Computed values

monoclinic InAg2Ta (P2/m, #10) by LDA => density of states within about 0.2 eV of the Fermi level 0.540 states/eV per atom, mean Fermi velocity 4.267 10⁵ m/s
rhombohedral AuAg3Ca2 (R-3m, #166), on the lattice of Ca2Pd3Au by HSE => density of states within about 0.2 eV of the Fermi level 0.474 states/eV per atom